Computed values

formula	space group	case	theory	remark	formation enthalpy [eV per atom]	observed
Cu<sub>8</sub>GaGe<sub>2</sub>	Immm	-	PET-OMat-S (machine-learned potential)	-	0.0	-
BaBiO<sub>3</sub>	Pm-3m	-	DFT-r2SCAN	-	-2.0	-
SSe<sub>5</sub>SnZr<sub>2</sub>	Cm	-	PET-MAD-S 1.6+D3(BJ) (machine-learned potential)	-	-1.2	-
Au<sub>2</sub>Bi<sub>2</sub>Sn	P3m1	-	PBEsol+D3	doubtful: it includes the strain energy of another functional's geometry	0.1	-
CoCu<sub>3</sub>Ir<sub>4</sub>Sr<sub>8</sub>	R3m	-	rVV10	doubtful: it includes the strain energy of another functional's geometry	-0.2	-
TiCuNiGa	F-43m	-	DFT-r2SCAN	-	-0.4	-
BeCu<sub>2</sub>SiTe<sub>4</sub>	I-42m	-	DFT-PBEsol	-	-0.1	-
CoFe<sub>4</sub>Nb	F-43m	-	PET-OMat-S (machine-learned potential)	-	0.0	-
Al2Cu	I41/amd	-	DFT-r2SCAN	-	-0.1	Al2Cu (θ, I4/mcm): formation enthalpy -40.2 kJ/mol
Cr<sub>8</sub>Sn	I4/mmm	-	PET-OMat-S (machine-learned potential)	-	0.4	-
AlAuMg<sub>2</sub>Te<sub>4</sub>	I-42m	-	vdW-DF-cx	-	-0.5	-
Mg4Rh2NiAu	R-3m	-	DFT-PBEsol	-	-0.4	-
Mn<sub>2</sub>N	Pbcn	spins ferromagnetic	DFT-PBEsol	-	-0.4	-
Cu<sub>6</sub>Pd<sub>2</sub>SbSn<sub>3</sub>	Pmm2	-	vdW-DF-cx	doubtful: it includes the strain energy of another functional's geometry	0.1	-
Fe<sub>6</sub>GeMn	P-6m2	-	SevenNet-0 (machine-learned potential)	-	0.0	-
AsBa<sub>2</sub>BiPb	Cmc2<sub>1</sub>	-	AM05	doubtful: it includes the strain energy of another functional's geometry	-0.7	-